## AgGaSO5 in C2/c
PBEsol results
atomic volume: 11.6 A^3/atom

## PtS2Cl2 in C2/m, no. 12, under uniaxial strain of +0.8% in the [010] direction
vdW-DF3-opt2 results
remark: without LO-TO splitting
highest phonon wavenumber at q = 0 (without LO–TO splitting): 429 cm-1

## magnesium cadmium oxide Mg3Cd2O5 in C2/m, no. 12
r²SCAN results
remark: without LO-TO splitting
highest phonon wavenumber at q = 0 (without LO–TO splitting): 554 cm-1

## silver gold oxide AgAuO2 in Pmmm, no. 47
LDA results
near-Fermi-level density of states (DOS, window half-width ≈ 0.2 eV): 0.357 states/eV per atom
mean Fermi velocity ⟨v_F⟩: 3.135 10⁵ m/s

## Al4InSb4P in Cm, no. 8
r2SCAN-L results
atomic volume: 28.2 A^3/atom

## Ga2Se3 in I41md, +2.4% biaxial strain in the (001) plane, other dimensions held
GW (G0W0@r2SCAN) results
calculated lowest direct band-gap energy E_dir: 3.125 eV
expt.: unstrained Ga2Se3 (α, sphalerite, F-43m): smallest direct gap 2.1 eV

## GaIn5P4As2 in P3m1, no. 156
HSE06 results
calculated band gap E_g: 0.75 eV

## calcium mercury bromide CaHgBr2 in R-3m, no. 166
HSE06 results
remark: doubtful
electron effective mass: 0.45 mₑ

## BaSr2Bi2 in P-3m1
PBEsol results
remark: doubtful: two programs disagree under PBEsol
atomic volume: 42.5 A^3/atom

## Ag-Sn compound Ag5Sn in R32, no. 155, under biaxial strain of +1.2% in the (10-10) plane
r²SCAN results
softest optical mode frequency at q = 0 (negative if unstable): 56.97 cm-1

## Ba2SrCl6 in P-62m
B3LYP results
calculated lowest direct band-gap energy E_dir: 6.106 eV

## Al4PAs3 in I-42m, no. 121
GFN1-xTB (tight binding) results
atomic volume: 21.6 A^3/atom

## lanthanum palladium telluride LaPdTe in P-6m2, no. 187
r²SCAN results
E_f: -1.29 eV per atom

## sodium telluride NaTe in Pbam, no. 55
r²SCAN results
atomic volume: 28.9 A^3/atom

## CuPt3Al8 in Pm-3m
MACE-MPA-0 (machine-learned potential) results
polycrystalline longitudinal sound velocity: 4.906 km s⁻¹
v_t (polycrystal): 2.429 km s⁻¹
Debye characteristic temperature from elastic data: 315.3 K

## GeS2 (germanium disulfide) in Pnnm, no. 58
r2SCAN50 results
calculated lowest direct band-gap energy E_dir: 3.132 eV